Simulation summary

According to PET-MAD-S 1.6 (machine-learned potential), Nb2VCN2 (I4/mmm) has an average volume per atom of 10.5 Å^3/atom.
According to DFT (PBEsol), Y2Cu3Ga (Cm) (remark: without LO-TO splitting) has a maximum zone-center phonon frequency (no LO-TO splitting) of 226 cm^-1.